Computed values

## zincblende SiC, V_Si-H_i, 3C polytype, charge 0, spin 3/2, about C3v symmetry, nucleus: Si with 4 C at 1.88 to 1.89 Å, 4.61 Å from the atom with the most spin, mean of 3 alike
HSE06 results
remark: a state with opposed spins is lower; not HSE06's ground state; the isotropic part lacks core polarization
weakest principal silicon-29 hyperfine coupling: -1.48 MHz
middle principal silicon-29 HFC value by magnitude: -1.55 MHz
²⁹Si principal hyperfine coupling constant of largest magnitude: -2.88 MHz

## diamond cubic Si (Fd-3m), Ga on Si's site next to Sn on Si's site, charge 0, spin 1/2, about C3v symmetry, nucleus: Si with 4 Si at 2.35 to 2.36 Å, 5.94 Å from the atom with the most spin, mean of 3 alike
HSE06 results
remark: probably depends on the cell's size; the isotropic part lacks core polarization
weakest principal silicon-29 hyperfine coupling: -1.17 MHz
middle principal silicon-29 HFC value by magnitude: -1.44 MHz
²⁹Si principal hyperfine coupling constant of largest magnitude: -6.66 MHz